Calculated properties

ωB97M-V/C-PCM//B3LYP-D4 run on NH3-assisted hydrolysis of the Si–N bond in the silicon oxynitride cluster model Si(OSiH3)(NH2)2-NHSiH3 in aqueous solution, 3 extra explicit H2O, [etchant] = 1 M, associative pathway (remark: this method missed its lab check) finished: Gibbs energy of the fourth intermediate relative to the separated reactants (adduct, 25 °C) = 49.5 kJ/mol, Gibbs energy of the fifth intermediate relative to the separated reactants (adduct, 25 °C) = 36.5 kJ/mol, Gibbs energy of the sixth transition state relative to the separated reactants (Si-N breaks, 25 °C) = 37.4 kJ/mol, Gibbs energy of the product complex relative to the separated reactants (25 °C) = -17.7 kJ/mol
PBE0-D3(BJ)/SMD//B3LYP-D4 run on HF2⁻-mediated cleavage of the Si–N bond in the Si-rich SiN_x cluster Si(SiH3)2(NH2)–NHSiH3 in aqueous solution, 3 extra explicit H2O, [etchant] = 1 M, associative pathway (remark: this method missed its lab check) finished: Gibbs energy of the fourth intermediate relative to the separated reactants (adduct, 25 °C) = 34.7 kJ/mol, Gibbs energy of the fifth transition state relative to the separated reactants (Si-N breaks, 25 °C) = 37.6 kJ/mol, Gibbs energy of the product complex relative to the separated reactants (25 °C) = -26.7 kJ/mol
ωB97M-V/C-PCM//B3LYP-D4 run on Ge–N hydrolysis step in wet etching of surface-oxidized germanium nitride by aqueous acid (H3O⁺ on the GeF3-NHGe(OH)3 cluster), 3 extra explicit H2O, [etchant] = 1 M, associative pathway (remark: this method missed its lab check; probably too high, as the hydronium must stay beside the bond) finished: Gibbs energy of the fourth intermediate relative to the separated reactants (adduct, 25 °C) = -26.9 kJ/mol, Gibbs energy of the fifth transition state relative to the separated reactants (Ge-N breaks, 25 °C) = 23.2 kJ/mol, Gibbs energy of the product complex relative to the separated reactants (25 °C) = -18.4 kJ/mol
ωB97M-V/SMD//B3LYP-D4 run on Si–Ge bond cleavage in Si(OH)F2-GeH3 (a cluster model of SiGe) by HF2⁻ in aqueous solution, 3 extra explicit H2O, [etchant] = 1 M, associative pathway (remark: this method missed its lab check) finished: Gibbs energy of the fourth intermediate relative to the separated reactants (with the bond broken and a new group on the center, 25 °C) = 0.2 kJ/mol, Gibbs energy of the product complex relative to the separated reactants (25 °C) = -122.3 kJ/mol
ωB97M-V/C-PCM//B3LYP-D4 run on the aqueous cleavage of the Si-N bond of Si(NH2)F2-N(SiH3)2 (a cluster model of silicon nitride) by H2PO4⁻, 3 further explicit waters, etchant at 1 mol/L, associative path (remark: this method missed its lab check) finished: Gibbs energy of the fourth intermediate relative to the separated reactants (adduct, 25 °C) = -43.7 kJ/mol, Gibbs energy of the fifth transition state relative to the separated reactants (H transfer, 25 °C) = -15.8 kJ/mol, Gibbs energy of the fifth intermediate relative to the separated reactants (adduct, 25 °C) = -38.2 kJ/mol, Gibbs energy of the sixth transition state relative to the separated reactants (Si-N breaks, 25 °C) = -11.9 kJ/mol, Gibbs energy of the product complex relative to the separated reactants (25 °C) = -54.6 kJ/mol